First-principles data

Compound; System; Method; Remark; C 1s BE (vs. E_vac of the adsorbate-free surface, one-point calibration to experiment) [eV]
(101)-oriented α-cristobalite SiO2 with a single-silanol surface concentration of 4.9 × 10¹⁴ cm⁻²; "C atom (in C6H19HfInN3O2; bonded to 3 H and N; 1.3 Å above the adsorbate-free surface's top heavy atom) of the adsorbed product of the step In-O-H* + Hf(NMe2)4 → In-O-Hf(NMe2)3* + HNMe2 (earlier: InMe3 binds at O-H and loses Me as CH4, then H2O replaces the grafted group's Me with OH, releasing CH4 (twice)), coverage 0.61 per nm²"; PBEsol ΔSCF on r2SCAN+rVV10 geometries; "its lab check passed, but had no case like this; the product may have lower forms"; 290.83